DFT results

FeZr2 (Cmcm, #63) was studied in MACE-MPA-0 (machine-learned potential), where its enthalpy of formation equals -0.08 eV atom⁻¹.
Within PET-OMAD-S (machine-learned potential), Mo5Nb3 (C2, #5) is found to have an enthalpy of formation of -0.09 eV atom⁻¹.
Within HSE06 hybrid DFT, Zr2SiSb3 (P-4m2, #115) (remark: doubtful: it includes the strain energy of another functional's geometry) is found to have an enthalpy of formation of -0.68 eV atom⁻¹.
NbZrHfN2 (R3m, #160) was studied in PET-OMAD-S (machine-learned potential), where its enthalpy of formation equals -1.49 eV atom⁻¹.
Within DFT (PBEsol), ordered Rb0.5Na2.5P (P3m1, #156) is found to have an enthalpy of formation of -0.29 eV atom⁻¹.
SnSrSO6 (P312, #149) was studied in RPA@r2SCAN, where its enthalpy of formation equals -1.78 eV atom⁻¹.
Within HSE06 hybrid DFT, ordered Zr2Si0.5Ge0.5 (Imma, #74) is found to have an enthalpy of formation of -0.73 eV atom⁻¹.
Ti3TaC2N2 (P4/mmm, #123) was studied in HSE06 hybrid DFT (remark: doubtful: it includes the strain energy of another functional's geometry), where its enthalpy of formation equals -1.36 eV atom⁻¹.